DFT results

formula & symmetry & experiment & functional & result \\
\hline
ZnIr2Cr & #123 & - & r²SCAN & net spin moment 0.0 Bohr magnetons per atom \\
Ga8SbAs7(110) slab & #216 & - & r2SCAN+rVV10 & γ_surf 0.8 J/m^2 \\
Ir2Sr3O7(100) slab & #13 & - & r²SCAN & IP 2.2 eV \\
V2O3 & Ibca & V2O3 (R-3c): formation enthalpy = -296 kcal/mol (298 K) & r2SCAN+U & E_form -2.5 eV atom⁻¹ \\